monoclinic LaAuS (C2/m) by r2SCAN+rVV10 -> average volume per atom 24.7 Å³/atom
hexagonal Hg3BeS4 (P63mc) by r2SCAN+rVV10 -> enthalpy of formation -0.43 eV atom⁻¹
monoclinic ScAl3O6 (C2/c) by DFT (r2SCAN) -> theoretical direct gap Eg^dir 5.16 eV
triclinic CuSnOF7 (P1) by r2SCAN+rVV10 -> crystallographic density Dx 4.47 g/cc, energy above the convex hull of competing phases 24 meV/atom, cohesive energy (E_coh) 3.66 eV atom⁻¹, DOS at EF 0.29 per eV per atom
monoclinic Ru3As2 (P21/m) by r2SCAN+rVV10 -> average volume per atom 14.5 Å³/atom
rhombohedral HfZn3 (R-3m) by DFT (r2SCAN) -> modulus of elasticity in shear 38.5 GPa, modulus of elasticity 104 GPa
monoclinic CaY2Po4 (C2/m) by r2SCAN+rVV10 -> magnetization M 0.00 μ_B/atom
hexagonal CsLiMgCl4 (P63) by diffusion Monte Carlo on cohesion (with LDA's fixed nodes) -> E_coh (DMC) 3.54 eV atom⁻¹